Calculated properties

α-quartz SiO2 in P3221, B_i defect, charge +1; r2SCAN (remark: such values missed their lab check); initial-state O 1s binding-energy shift from the perfect crystal (one atom 0.6 Å from the defect's centre): 1.48 eV; initial-state O 1s binding-energy shift from the perfect crystal (one atom 1.8 Å from the defect's centre): 1.24 eV; initial-state O 1s binding-energy shift from the perfect crystal (one atom 2.3 Å from the defect's centre): 3.33 eV; initial-state O 1s binding-energy shift from the perfect crystal (one atom 2.9 Å from the defect's centre): 0.67 eV; initial-state O 1s binding-energy shift from the perfect crystal (mean over 2 atoms 3.0 Å from the defect's centre, the 3rd highest in value of 3 sorts there): 0.82 eV; initial-state O 1s binding-energy shift from the perfect crystal (one atom 3.0 Å from the defect's centre, the 2nd highest in value of 3 sorts there): 0.87 eV